compound; space group; case; lab value; functional; remark; result
HfMnO4; #14; -; -; r2SCAN+rVV10; doubtful: it includes the strain energy of another functional's geometry; heat of formation -2.96 eV atom⁻¹
C7H4BrNS; P21; at 3 GPa; -; HSE06+D3; -; average electron effective mass 1.62 m_e
Ni9ZnBi2; #123; keeping the Ni9ZnSb2 lattice; -; PBEsol; -; magnetization M 0.04 μB per atom
MoOBr2; #12; -; -; PBEsol+DMFT; -; "maximum dynamically screened moment of a d shell in the paramagnetic state 0.240 Bohr magnetons; maximum short-time (τ = 0) d-shell moment 1.721 Bohr magnetons; quasi-particle mass in units of the bare band mass 1.270"
cinnabar CdTe; #152; applied [11-20]–[0001] shear of +3.6%; unstrained CdTe (F-43m): refractive index 2.75 (at 1400 nm); SCAN+rVV10; -; "photon energy at which the absorption coefficient reaches 10 μm⁻¹ 2.285 eV; reflectivity at 589 nm 36.23 %; refractive index at a wavelength of 589 nm 4.004; k at 589 nm 0.278; refractive index at a wavelength of 193 nm 1.149; k at 193 nm 2.084"
ordered Hg0.75Zn0.25S0.5Te0.5; #156; (0001) plane strained biaxially by -2.4%; -; vdW-DF2; -; theoretical band gap 0.00 eV
La2ScInN; #123; -; -; BEEF-vdW; -; heat of formation -0.86 eV atom⁻¹
Ti4CoNiAl5; Pm; -2% biaxial strain in the (010) plane; -; HSE06; -; theoretical band gap 0.00 eV
CoPtTi2Si4; Pm; -; -; r2SCAN+rVV10; doubtful: it includes the strain energy of another functional's geometry; heat of formation -0.49 eV atom⁻¹
Ti2SnHfS8; #156; -; -; LDA; doubtful: the gap is so narrow that the bands may be inverted; orientationally averaged effective hole mass (harmonic average) 0.864 m_e
YNiAg; #51; -; -; WC; -; N(E) within ~0.2 eV of EF 0.753 states/eV per atom
SiAs; Pnnm; at 8 GPa; -; r²SCAN; -; volume per atom 18.3 Å^3/atom
V5Ru2Fe; #139; uniaxial strain ε = +2% along [001]; -; MACE-MPA-0 (machine-learned potential); -; volume per atom 13.2 Å^3/atom
CaY3Zn8; #160; -; -; r²SCAN; -; "mass per unit volume 6.056 g/cm^3; average nearest-neighbour interatomic distance 2.862 Å; lattice parameter a 5.438 Å; cell parameter along the c axis 26.65 Å; mean Zn-site bond distance (CN = 6) 2.719 Å"
AuZn2Ga; #123; -; -; r²SCAN; -; "lattice parameter a 3.512 Å; cell parameter along the c axis 5.184 Å; mass per unit volume 10.32 g/cm^3; average nearest-neighbour interatomic distance 2.587 Å"
chalcopyrite CdSnP2; I-42d; -1.5% biaxial strain in the (001) plane; unstrained CdSnP2 (I-42d): band gap 1.14 eV; r²SCAN; -; theoretical minimum direct band gap 0.884 eV
Pd3Ni3Ag2AuSn6; #146; (10-10) plane strained biaxially by +1%; -; PBEsol; -; "N(E) within ~0.4 eV of EF 0.358 states/eV per atom; E_strain 2.031 meV atom⁻¹; avg. in-plane stress (+ = tension) 1.776 GPa"
LiAlTiSe4; I-4; -; -; PBEsol; -; "orientationally averaged effective hole mass (harmonic average) 1.010 m_e; GH 10.04 GPa; Hill-averaged Young's modulus 26.04 GPa; C11 30.08 GPa; C12 11.18 GPa"
Hf3SnSe7Te; #156; -; -; LDA; -; N(E) within ~0.4 eV of EF 0.198 states/eV per atom
TiMoCo5Pt; #25; -; -; r²SCAN; -; volume per atom 11.8 Å^3/atom
AuPdNiGa; Pmmm; -; -; OFR2; -; "reflectivity at 589 nm 63.69 %; refractive index at a wavelength of 589 nm 2.934; k at 589 nm 4.104; refractive index at a wavelength of 193 nm 1.516; k at 193 nm 1.849"
18R-SnSe2; #166; external pressure of 2 GPa; SnSe2 (P-3m1) at ambient pressure: band gap 1.0 eV; rev-vdW-DF2; doubtful: the gap is so narrow that the bands may be crossed or inverted; theoretical band gap 0.09 eV
Ti3CrC4; #166; -; -; LDA; -; "N(E) within ~0.2 eV of EF 0.350 states/eV per atom; maximum spin magnetic moment on a single atom 0.000 Bohr magnetons"
Zn3SiS2F6; #164; -; -; r2SCAN+D3(BJ); -; average electron effective mass 0.45 m_e